DFT results

At the r²SCAN level, GaCuTi (P-6m2, No. 187) shows a resistivity times mean free path along worst axis of 21.2 ×10⁻¹⁶ Ω m². At the r²SCAN level, La2Co5Zn5 (Pmmm) shows a resistivity times mean free path along worst axis of 35.1 ×10⁻¹⁶ Ω m². At the r²SCAN level, CoMn<sub>5</sub> (C2/m, No. 12) shows a resistivity times mean free path along worst axis of 42.2 ×10⁻¹⁶ Ω m². At the r²SCAN level, Sc2Pd4Sn3 (P-3m1) shows a resistivity times mean free path along worst axis of 22.4 ×10⁻¹⁶ Ω m².